Calculated properties

rev-vdW-DF2 gives hexagonal TaB2(10-11) surface (16.6 Å thin film) (remark: doubtful: it includes the strain energy of another functional's geometry) a surface energy of 1.9 J/m2.
DFT (LDA) gives a P_{S} center (site 1 of 2) in AsS (No. 19) (substituted fraction x = 1/16) (remark: doubtful: it includes the strain energy of another functional's geometry) a substitution energy of 1.7 eV.
DFT-PBEsol predicts that Ti2NbPd8 (C2/m) has a computed band gap of 0.0 eV.
SevenNet-l3i5 (machine-learned potential) predicts that KAlS2(001) surface (No. 15) (5.1 Å thin film) (remark: doubtful: the cells may differ in a second way, such as a distortion that only some of them made, so their differences needn't come from the stated change) has a surface energy of 0.3 J/m2.
DFT (r2SCAN) predicts that Ga substituting for Pt in PtPd3Al3Si (R3) (1 in 4) has a substitution energy of 3.2 eV.
mBEEF predicts that La substituting for Ca in CaY2HfAs4 (P2/m) (1 in 4) (remark: doubtful: it includes the strain energy of another functional's geometry) has a substitution energy of -0.9 eV.
r²SCAN+D3(BJ) gives a neutral In interstitial in InAl6P7 (I-4m2) (28-atom cell) a computed gap between filled and empty levels of 0.000 eV.
LAK gives a N_{i}^{0} center in ordered Sr0.75Ca0.25Al2 (No. 156) (36-atom simulation cell, with respect to the elemental phases) (remark: doubtful: it includes the strain energy of another functional's geometry) a formation energy of -0.8 eV.
r²SCAN+rVV10 predicts that a sheet of CoSI (C2/m) (2 layers) has an ionization potential of 5.2 eV.
MACE-MPA-0 (machine-learned potential) gives a Fe_{Cu} center in černýite (Cu2CdSnS4) (substituted fraction x = 1/8) a substitution energy of 0.5 eV.
HISS gives a Co_{Ni} center in ZrNi2In5 (No. 12) (substituted fraction x = 1/8) a density of states within about 0.4 eV of the Fermi level of 0.269 states/eV per atom.
hybrid DFT (HSE06) gives a Mo_{I}^{0} center (site 2 of 4) in MoI3 (No. 59) (32 atoms per supercell) a computed widest gap near the Fermi level of 1.494 eV, a computed gap between filled and empty levels of 1.494 eV, a net spin moment of the cell of 1 μB and a largest spin moment on one atom of 2.335 μB.